Formula; Case; Theory; Remark; Result
BaF2(111); reaction Ba* + 2 F* + HI(g) → Ba vacancy + BaFI(g) + HF(g) at a top Ba atom (originally bonded to 7 F), 1.48 nm² cell; HSE06-D3(BJ)//r²SCAN+rVV10; r2SCAN+rVV10 missed its lab check on which materials etch; total reaction energy per atom removed 5.33 eV
gas-phase dissociative ionization e⁻ + As(iPr)Cl2 → AsCl2⁺ + iPr + 2 e⁻; -; B2GP-PLYP-D3(BJ)//ωB97X-D3(BJ); not checked against measurements; Eth (thermochemical, 0 K) 11.10 eV
gas-phase dissociative ionization e⁻ + GaCl2(NMe3) → GaCl2⁺ + NMe3 + 2 e⁻; -; B2GP-PLYP-D3(BJ)//ωB97X-D3(BJ); not checked against measurements; Eth (thermochemical, 0 K) 9.40 eV
transition state for diffusion of N into the stepped Mo(321) surface; 1.8 × 10¹⁴ N atoms/cm², between the preferred subsurface site in the top 2.15 Å and the preferred site 2.15–4.3 Å deep; rev-vdW-DF2; -; "largest atomic displacement in the host lattice 0.28 Å; elastic strain energy stored in the host lattice 1.29 eV"